4-atom Ag cluster on the bare AlN(101̄0) surface, lowest-energy 3D or upright configuration | r2SCAN+rVV10 | shortest Ag-Ag internuclear distance in the cluster 2.57 angstrom | shortest bond length to surface N 2.14 angstrom | Σq_Bader over the cluster atoms -0.34 e | Hirshfeld-partitioned net spin moment on the supported cluster 0.0 μ_B | adhesion energy relative to the free cluster frozen in its supported geometry (positive = bound) 4.20 eV
GaN(0001) with 75% of the surface Ga atoms terminated by NH₂ and 25% by NH₃, after replacement of 2.9 NH₂/nm² with F, reaction NH2(surface) + HF(g) → F(surface) + NH3(g), periodic surface cell, 1.05 nm² in area | rev-vdW-DF2//r2SCAN+rVV10 (remark: not checked against measurements; the polar slab has an unscreened field) | average reaction energy from zero to this coverage -1.10 eV | mean reaction energy between 1.0 nm⁻² and this coverage -1.02 eV